| Compound | Theory | Bulk elastic modulus [GPa] |
|---|---|---|
| thiospinel CuIr2S4 | r²SCAN | 125 |